Simulation summary

Crystal  Space group  System  Theory  Remark  Result
a-InGaZnO4 (6.9 OH/nm²)  -  N atom (bonded to 2 C and Hf, and to Ga of the surface) of intact adsorbed HfCp(NMe2)3, coverage 0.86 per nm²  PBEsol ΔSCF on r2SCAN+rVV10 geometries  not checked against measurements; one small patch, and a learned potential made the glass; the surface is metastable, as it has a lower form  N 1s binding energy shift vs. N bound to 2 C and Hf in HfCp(NMe2)3 vapor 0.21 eV
wurtzite AlN  P63mc  Co on Al's site, charge -1, 3 unpaired electrons  r2SCAN  -  on-site force constant of Co along the softest direction 11.4 eV/Å²; on-site force constant of Co along the intermediate principal axis 12.9 eV/Å²; on-site IFC of Co (stiffest axis) 12.9 eV/Å²
InMe3 adsorbed on fluorinated bixbyite In2O3(111), with 3.4 bridging F per nm²  -  coverage 0.56 per nm², intact  RPBE-D3//r2SCAN+rVV10  not checked against measurements; partly dissociated, with a bond stretched by over 18%; at best metastable, as a reacted form is lower in r2SCAN+rVV10; a bond of the surface opens  ΔE_ads (negative means binding) -0.91 eV
W at the Σ7 (321)/[-111] symmetric tilt GB in bcc Mo  -  most stable site, one solute atom per 0.93 nm²  r2SCAN  -  nearest Mo neighbor distance of the W solute 2.69 Å; W solute charge from Bader analysis -0.14 e; W solute Voronoi volume 15.6 Å3
surface reaction SiH2OCH(CH2N(CH3)2)(CH3)(ads) → dmap(ads) + SiH2(ads) on Cu(111)  -  dmap: 1-dimethylamino-2-propoxide  rev-vdW-DF2  not checked against measurements  reaction energy E_rxn, non-interacting separate adsorbates 0.68 eV
Ru  P63/mmc, No. 194  cleavage through a sheet of interstitial H in the (0001) plane, 15.79 H per nm² or 1 per primitive cell of the plane, neutral cell, cut between atomic planes 2.13 Å apart  r2SCAN  -  E_seg per H atom (bulk → relaxed cleavage surface, negative values weaken cohesion) -0.90 eV; relative change in relaxed work of separation with respect to the pure crystal -40.4 %
gaseous OsF4  -  name: osmium tetrafluoride  ωB97M-V//ωB97X-D3(BJ)  not checked against measurements  VDE (anion) 4.26 eV
aqueous conversion of [Co(C6H4O2)(OH)(H2O)]⁻ (distorted tetrahedral, quartet, ligand bound by 2 phenolic O) to [Co(C6H5O2)(OH)2(H2O)]⁻ (tetrahedral, quartet, ligand bound by 1 phenolic O, protonated at phenolic O)  -  balanced by liquid water; ligand, in any protonation state: catecholate  PBE0-D3(BJ)/SMD//B3LYP-D4 with no outer waters  not checked against measurements  ΔG⦵ at 25 °C 29.5 kJ mol⁻¹
gaseous Sn(OH)2  -  name: dihydroxotin  CCSD(T)//ωB97X-D3(BJ)  not checked against measurements  IE_v 9.96 eV; adiabatic ionization energy 9.57 eV; electron affinity at the fixed neutral geometry 0.31 eV; adiabatic electron affinity (EA_a) 0.52 eV; VDE (anion) 0.84 eV
(111) face of bare platinum  -  ordered monolayer of the thiol C12H10S (R-SH → RS* + ½ H2, R = biphenyl-4-yl), 3.75 molecules per nm², 1 per cell  rev-vdW-DF2  -  mean number of surface anchoring bonds 3 per molecule; average distance from the adsorbate's S to the surface Pt atoms it is bonded to 2.51 Å
(011)-oriented head-to-tail 90° domain wall in the Pca21 phase of Zr0.75Hf0.25O2  -  a twin that exchanges b and c, by the operation (-a,c,b), cations ordered with one Hf in each 12-atom cell  LDA on r2SCAN+rVV10 geometries  not checked against measurements  σ_DW 528.7 mJ/m²; barrier for the whole wall to move one step, with oxygen staying in its cation tetrahedron 137.6 mJ/m²
diamond cubic Si  -  interstitial nitrogen atom (N_i), charge +1  r2SCAN  such values missed their lab check; one k-point can split like atoms by about 0.3 eV; the frozen core may make Si's shifts 10 to 20% too large  initial-state chemical shift of the Si 2p binding energy with respect to the defect-free host, averaged over 2 atoms located 4.0 Å from the center of the defect 0.38 eV
wurtzite ZnO  -  arsenic at the oxygen position (As_O), charge +1, spin 1, about C1 symmetry, nucleus: Zn with 3 O at 1.93 to 1.94 Å and 1 As at 2.47 Å, 2.47 Å from the atom with the most spin  HSE06  the isotropic part lacks core polarization  isotropic hyperfine coupling constant of ⁶⁷Zn -10.3 MHz; axial component (A∥ − A_iso)/2 of the ⁶⁷Zn hyperfine tensor 4.22 MHz
the reaction Co(CH2CHCH2)(CO)* → Co(CO)* + CH2CHCH2* on Al/Co-terminated CoAl(110)  -  -  harmonic transition-state theory on rev-vdW-DF2  this method missed its lab check on barriers; a structure isn't fully relaxed  lg(k_fwd/s⁻¹) at 200 °C 5.0; lg(k_fwd/s⁻¹) at 300 °C 6.6; lg(k_fwd/s⁻¹) at 400 °C 7.7; lg(k_rev/s⁻¹) at 300 °C, site-normalised, unit coverages 7.0
freestanding ZrO2 membrane with (111) faces and 5 cation layers, derived from the polar oIII polymorph (Pca2_1)  -  polar axis c, with 2 × (OH⁻ added on the positive face and H⁺ added on the negative face) per 46 Å² cell  r2SCAN+rVV10  not checked against measurements; sensitive to the arrangement of H; the k-mesh can miss a band edge  IP of the P+ surface 5.80 eV; IP (P⁻ surface) 5.78 eV; χ (P⁺ surface) 1.56 eV; EA of the negatively polarized surface 1.55 eV; calculated E_g (counting any surface states) 4.23 eV
P42/nmc ZrO2 containing 12.5 cation% Gd, 6.25 cation% Si and compensating vacancies on 3.12% of O sites  -  stress-free, one quasi-random Zr26Gd4Si2O62 cell  PBEsol  the same calculation in r2SCAN+rVV10 missed its lab check; the tetragonal cell is distorted, and is tetragonal only on average  mean static k value at fixed strain 33.2; ε_min^S (static, smallest principal value) 26.2; intermediate principal component of the static permittivity tensor (clamped) 36.0; highest principal static k value at fixed strain 37.3
otherwise H-terminated 4H-SiC(000-1) with bilayer steps  -  reaction SiH3CH3(g) → SiH2CH3* + H* (dissociative adsorption) at two neighbouring atoms of a step's edge (bare Si and bare Si), 2.62 nm² cell  ωB97M-V//r2SCAN+rVV10  not checked against measurements; a structure isn't fully relaxed; its electronic state is in doubt  precursor-state adsorption energy before reaction (negative = bound) -0.32 eV; product energy referenced to the separated reactants -3.39 eV
gaseous IBr⁺  -  doublet, cation of: iodine monobromide  ωB97X-D3(BJ)  -  ZPE 0.021 eV; harmonic wave number ν̃_harm 338 1/cm
hydroxylated (0001) surface of hexagonal La2O3 with 10.0 OH groups per nm²  -  reaction OH* + MeSO3H → O3SMe* + H2O (surface group's replacement), 1.20 nm² cell  HSE06-D3(BJ)//r2SCAN+rVV10  not checked against measurements; no saddle was found; the product isn't quite the equation's  overall activation energy, largest rise from any state to a later one, with desorption included 0.18 eV
NH adsorbate layer on the mixed Si–Ti termination of C54 TiSi2(131) (axis convention a < b < c)  -  1.11 nm² cell  r2SCAN+rVV10//rev-vdW-DF2  not checked against measurements  mean formation energy per adsorbate at 0.9 per nm², against NH3(g) and H2(g) -1.32 eV; mean formation energy per adsorbate at 3.6 per nm², against NH3(g) and H2(g) -1.20 eV; mean formation energy per adsorbate at 5.4 per nm², against NH3(g) and H2(g) -1.11 eV; mean formation energy per adsorbate at 7.2 per nm², against NH3(g) and H2(g) -0.95 eV; mean formation energy per adsorbate at 9.0 per nm², against NH3(g) and H2(g) -0.79 eV
one excess Rb atom in hydrogenated a-SiCN at 39 at.% H  -  Fermi level at mid-gap  r2SCAN+rVV10 on r2SCAN geometries  not checked against measurements; the glass is a bond-switching model  energetically favoured charge state 1 e
ordered Sc0.125Al0.875N  Cm, No. 8  hydrogen at the nitrogen position (H_N), an ordered alloy, on the 4b site with 3 Al + 1 Sc neighbours at a mean 1.91 Å  r2SCAN with HSE06 band edges  the host's gap may be too narrow  transition level ε(+1/+2) measured from the VBM 2.87 eV; transition level ε(+1/+2) measured down from the CBM 2.48 eV; transition level ε(0/+1) measured from the VBM 3.18 eV; transition level ε(0/+1) measured down from the CBM 2.17 eV; transition level ε(-1/0) measured from the VBM 4.16 eV; transition level ε(-1/0) measured down from the CBM 1.19 eV
gas-phase reaction PH3 + HF → PH2F + H2  -  -  transition-state theory on ωB97M-V//PBE0-D3(BJ)  not checked against measurements; the barrier from the reactants' complex may be much higher  log10 of the effective first-order rate constant in s⁻¹ for 100 Pa of coreactant at 200 °C -24.1; log10 of the effective first-order rate constant in s⁻¹ for 100 Pa of coreactant at 300 °C -19.1; log10 of the effective first-order rate constant in s⁻¹ for 100 Pa of coreactant at 400 °C -15.7
zinc-blende InAs  F-43m  Si on As's site, charge -1, no free-carrier scattering, 1e20 defects/cm³  PBEsol (partly with r2SCAN force constants) + T-matrix and Boltzmann transport  the same calculation in r2SCAN missed its lab check on dopants that give free carriers; the defect's scattering is probably a little low; the host's gap nearly or wholly closes in this functional  reduction in lattice thermal conductivity at 300 K 15 %; defect contribution to the thermal resistivity at 300 K 8.4 m K/kW